We ran r2SCAN meta-GGA on a Ca atom occupying a La lattice site next to interstitial H in rhombohedral perovskite lanthanum aluminum oxide and found that its metastable (2-/-) charge transition level above the VBM is 2.79 eV.
When an oxygen divacancy in α-quartz germanium oxide is calculated with r2SCAN meta-GGA, the metastable (0/+) charge transition level above the VBM is 1.33 eV.
We ran HSE06 hybrid DFT on an oxygen divacancy in θ-aluminium oxide (space group C2/m, no. 12) (remark: v_O–v_O(+3) is lower with its parts further apart) and found that its metastable (2+/3+) charge transition level above the VBM is 2.02 eV and its metastable (2+/3+) charge transition level below the CBM is 4.55 eV.
We ran r2SCAN meta-GGA on a N atom occupying an O lattice site next to a missing O atom in α-quartz silicon dioxide (remark: N_O–v_O(+1) is lower with its parts further apart; N_O–v_O(0) is lower with its parts further apart) and found that its metastable (0/+) charge transition level above the VBM is 2.96 eV.
We ran r2SCAN meta-GGA on a N atom occupying an O lattice site next to a Sr atom occupying a Zr lattice site in monoclinic zirconium oxide (remark: N_O–Sr_Zr(+5) may not be converged) and found that its metastable (4+/5+) charge transition level above the VBM is -0.44 eV.
When a Hf atom occupying a Ga lattice site next to a missing O atom in beta-gallia (space group C2/m, no. 12) is calculated with r2SCAN meta-GGA (remark: Hf_Ga–v_O(+2) is lower with its parts further apart), the metastable (+/2+) charge transition level above the VBM is 0.97 eV.
We ran r2SCAN meta-GGA on C on N's site next to O on N's site in Si2N2O (space group Cmc21) (remark: C_N–O_N(-1) is lower with its parts further apart) and found that its metastable (2-/-) charge transition level above the VBM is 4.16 eV.